When the Fe-Pt compound Fe3Pt in P6_3/mmc is calculated with SevenNet-0 (machine-learned potential), the polycrystalline shear modulus in the Voigt-Reuss-Hill approximation is 26.80 GPa, the Young's modulus (Voigt–Reuss–Hill average) is 75.77 GPa, the C11 is 184.8 GPa, the C12 is 134.8 GPa, the C13 is 109.0 GPa and the C33 is 244.4 GPa.